| Crystal | Space group | Functional | Energy of mixing from Mn2Fe2HfZrSi4 and Mn2Co2HfZrSi4 in the C222 structure [meV/atom] | Poisson's ratio (Hill average) | Longitudinal speed of sound in a polycrystal [km/s] | Transverse speed of sound in a polycrystal [km/s] | Elastic Debye temperature [K] |
|---|---|---|---|---|---|---|---|
| Mn₂FeCoHfZrSi₄ | P2, monoclinic | DFT (PBEsol) | 0.015 | 0.305 | 6.374 | 3.378 | 471.2 |